DFT results

compound & symmetry & system & method & result \\
\hline
cubic ordered AgI$_{0.25}$Cl$_{0.75}$ & Pm$\bar{3}$m & - & PET-OMAD-S (machine-learned potential) & shear modulus (Hill average) 9.58 GPa; Young's modulus (Hill average) 27.05 GPa; highest zone-centre vibration of the computed cell 162.9 cm⁻¹; Poisson's ratio (Hill average) 0.411; longitudinal speed of sound in a polycrystal 3.194 km/s; transverse speed of sound in a polycrystal 1.238 km/s \\
Hf2Ti3Rh & R-3m & - & OFR2 & volume 17.6 Å³ per atom \\
cubic lead diselenide & Pa$\bar{3}$ & +1.2% biaxial strain in the (111) plane & DFT (PBEsol) & volume 30.5 Å³ per atom \\
MoPt & Pmma & - & r²SCAN+SOC & density of states within about 0.2 eV of the Fermi level 0.650 states/eV per atom; mean Fermi velocity 3.827 10⁵ m/s \\